DFT results

The (1 0 0) surface plane of potassium strontium hexanitrocuprate(II) (#69) (2 O termination above SrCuN<sub>4</sub>O<sub>4</sub>, from the bulk band edges) was studied in r2SCAN, where its VBM depth below vacuum equals 5.39 eV.
a dimanganese silicate olivine(1 0 0) slab (Mn termination above 2 O, from the bulk band edges) was studied in HSE06, where its VBM depth below vacuum equals 5.37 eV.
a Sr<sub>6</sub>Rh<sub>5</sub>O<sub>15</sub>(10-11) slab (#155) (a half-occupied layer of O termination above O, from the bulk band edges) was studied in HSE06, where its VBM depth below vacuum equals 5.65 eV.
The (31-1) surface of Bi4MnS7 (C2/m) (ending in S over Bi, from the bulk band edges) was studied in HSE06, where its VBM depth below vacuum equals 5.34 eV.
a kesterite Cu<sub>2</sub>BeSnSe<sub>4</sub>(1 1 0) slab (Se termination above CuBe, from the bulk band edges) was studied in HSE06, where its VBM depth below vacuum equals 6.21 eV.
Within HSE06, a 2H-silver cobaltite(11-20) slab (#194) (AgCoO<sub>2</sub> termination above AgCoO<sub>2</sub>, from the bulk band edges) is found to have a VBM depth below vacuum of 6.06 eV.
a Sr<sub>3</sub>W<sub>2</sub>O<sub>9</sub>(1 1 0) slab (#15) (a half-occupied layer of O termination above O, W, SrO, a half-occupied layer of O and SrO, from the bulk band edges) was studied in HSE06, where its VBM depth below vacuum equals 7.44 eV.
Within HSE06, a KYO<sub>2</sub>(0001) slab (#166) (a half-occupied layer of K termination above O, from the bulk band edges) (remark: The ionisation energy lies outside the usual range, so it may be wrong) is found to have a VBM depth below vacuum of 2.20 eV.
Within HSE06, a SnGeTe<sub>2</sub>(0 1 0) slab (#6) (a half-occupied layer of GeTe termination above SnTe, from the bulk band edges) is found to have a VBM depth below vacuum of 4.35 eV.
Within HSE06, an AgScS<sub>2</sub>(10-11) slab (#164) (a half-occupied layer of Ag termination above S, from the bulk band edges) is found to have a VBM depth below vacuum of 6.04 eV.
Within HSE06, a C<sub>7</sub>H<sub>9</sub>Cl<sub>4</sub>Hg<sub>2</sub>NO(1 0 0) slab (#2) (H termination above Cl, O, H, Cl, C, H and HgC<sub>3</sub>H<sub>3</sub>, from the bulk band edges) is found to have a VBM depth below vacuum of 8.01 eV.
a Mg<sub>3</sub>Ta<sub>6</sub>O<sub>11</sub>(10-10) slab (#164) (a half-occupied layer of O termination above MgO, from the bulk band edges) was studied in r2SCAN, where its VBM depth below vacuum equals 3.89 eV.
Within r2SCAN, the (11-20) surface of 6H-ZnSe (P63mc) (ending in ZnSe over ZnSe, from the bulk band edges) is found to have a VBM depth below vacuum of 5.94 eV. Experimentally, ZnSe (F-43m) has an ionisation energy of 6.7 eV (approximate).
Within r2SCAN, a SrTm<sub>2</sub>S<sub>4</sub>(1 0 0) slab (#62) (Sr termination above S, from the bulk band edges) (remark: 4f levels left out) is found to have a VBM depth below vacuum of 4.85 eV.
an ilmenite-type zinc metagermanate(10-11) slab (O termination above Ge, from the bulk band edges) was studied in r2SCAN, where its VBM depth below vacuum equals 8.28 eV.
Within r²SCAN+U, the (11-1) surface of Ni2P2O7 (C2/m) (ending in 2 O over P, from the bulk band edges) is found to have a VBM depth below vacuum of 9.50 eV.